ZrS in Cmcm was studied in DFT-LDA, where its near-Fermi-level density of states (DOS, window half-width ≈ 0.4 eV) equals 0.380 states/eV per atom.

Within r2SCAN+rVV10, ordered Ta0.5Nb0.5Co5 in C2/m, no. 12 is found to have a near-Fermi-level density of states (DOS, window half-width ≈ 0.4 eV) of 0.740 states/eV per atom, a spin polarisation near the Fermi level of -52.45 %, a maximum site-projected spin moment of 1.744 μB and a ΔE_mix vs. Cmmm TaCo5 and Cmmm NbCo5 of 0.154 meV per atom.

TiCo4Au in F-43m was studied in r2SCAN meta-GGA (remark: doubtful), where its near-Fermi-level density of states (DOS, window half-width ≈ 0.4 eV) equals 0.974 states/eV per atom, its spin polarisation near the Fermi level equals -52.09 % and its maximum site-projected spin moment equals 1.853 μB.

Within HISS, tantalum(III) nitride (TaN) in P-62m, no. 189 is found to have a near-Fermi-level density of states (DOS, window half-width ≈ 0.4 eV) of 0.065 states/eV per atom.

Within r2SCAN meta-GGA, Hf2 V1 in P4/nmm, no. 129 is found to have a near-Fermi-level density of states (DOS, window half-width ≈ 0.4 eV) of 1.185 states/eV per atom and a maximum phonon frequency at Γ (simulation cell) of 274.2 1/cm.

Within rVV10, Cr2 O8 W1 in P-3m1, no. 164 is found to have a near-Fermi-level density of states (DOS, window half-width ≈ 0.4 eV) of 0.337 states/eV per atom.

Ba1 La1 P2 Pd2 in C2/m, no. 12 was studied in HSE06 hybrid DFT, where its near-Fermi-level density of states (DOS, window half-width ≈ 0.4 eV) equals 0.216 states/eV per atom.

WZrC2 in P-6 (on the lattice of WTiC2) was studied in HSE03, where its near-Fermi-level density of states (DOS, window half-width ≈ 0.4 eV) equals 0.394 states/eV per atom.

Within rev-vdW-DF2, Nb1 Ru6 Si4 W1 in I4/mmm, no. 139 (at 4 GPa) is found to have a near-Fermi-level density of states (DOS, window half-width ≈ 0.4 eV) of 0.499 states/eV per atom.

S3 Se1 Ta4 Ti4 in I4mm, no. 107 was studied in DFT-LDA, where its near-Fermi-level density of states (DOS, window half-width ≈ 0.4 eV) equals 0.587 states/eV per atom.

Ta2TiCo9 in P-3m1 (+3% biaxial strain in the (0001) plane) was studied in HSE06 hybrid DFT, where its near-Fermi-level density of states (DOS, window half-width ≈ 0.4 eV) equals 0.275 states/eV per atom, its strain energy Es equals 34.80 meV per atom and its mean in-plane normal stress in the tension-positive convention equals 15.23 GPa.

Within HSE06 hybrid DFT, Bi1 Nb2 Ta3 in Cmmm, no. 65 is found to have a near-Fermi-level density of states (DOS, window half-width ≈ 0.4 eV) of 0.514 states/eV per atom, a maximum phonon frequency at Γ (simulation cell) of 234.5 1/cm and a ΔE_mix vs. Cmmm Nb5Bi and Cmmm Ta5Bi of 6.385 meV per atom.